DFT results

* Hf6ZrC3N4 in C2/m, neutral Hf vacancy defect (Vac_{Hf}) (next to 6 C), calculated in a cell of 42 atoms: r²SCAN mean density of states in a window of roughly ±0.4 eV centred on E_F 0.220 states/eV per atom
* SnGe6 in Imm2, As substituting for Ge (site 2 of 7), 1 in 24: HSE03 mean density of states in a window of roughly ±0.4 eV centred on E_F 0.144 states/eV per atom
* ordered Mg3Ga0.5Al0.5 in P4/mmm, neutral Al vacancy defect (Vac_{Al}), calculated in a cell of 64 atoms: DFT-LDA mean density of states in a window of roughly ±0.4 eV centred on E_F 0.382 states/eV per atom
* InBi4Te7 in P-3m1: rVV10 mean density of states in a window of roughly ±0.4 eV centred on E_F 0.249 states/eV per atom, modulus of rigidity (Hill average) 15.75 GPa, E_Hill 41.07 GPa, c11 58.66 GPa, c12 23.79 GPa, c13 26.66 GPa
* La4AgZn3 in P4/mmm: HSE mean density of states in a window of roughly ±0.4 eV centred on E_F 0.778 states/eV per atom
* La2Cr2C3 in C2/m, Cu substituting for Cr, 1 in 8: r²SCAN mean density of states in a window of roughly ±0.4 eV centred on E_F 0.627 states/eV per atom
* LiLaGe2 in Pnma, neutral Ge vacancy (4-fold site), 32-atom cell: HSE mean density of states in a window of roughly ±0.4 eV centred on E_F 0.237 states/eV per atom
* Ti3Pd5 in P4/mmm, Be substituting for Pd (next to 2 Pd and 8 Ti), 20% Be: OFR2 mean density of states in a window of roughly ±0.4 eV centred on E_F 0.533 states/eV per atom
* Ru2NiAg in Cmmm, In substituting for Ru, 1 in 18: r2SCAN+SOC mean density of states in a window of roughly ±0.4 eV centred on E_F 1.273 states/eV per atom
* Sc4As3Te in Cmmm, I substituting for Te, 1 in 4: OFR2 mean density of states in a window of roughly ±0.4 eV centred on E_F 0.343 states/eV per atom
* SrY3Zn4 in P4/mmm, neutral Sr vacancy defect (Vac_{Sr}), calculated in a cell of 32 atoms: HSE mean density of states in a window of roughly ±0.4 eV centred on E_F 0.611 states/eV per atom
* NaCl-type yttrium monophosphide, substitutional S impurity at the P site (S_{P}), site fraction 1/16: GGA-PBEsol mean density of states in a window of roughly ±0.4 eV centred on E_F 0.130 states/eV per atom